{"compound": "SrMgSnZrO6", "space_group": "I-4", "method": "DFT-PBE", "remark": "doubtful: it includes the strain energy of another functional's geometry", "excess enthalpy over a mechanical mixture of I4/m Sr2SnZrO6 and I4/m Mg2SnZrO6 [meV atom⁻¹]": -17.66}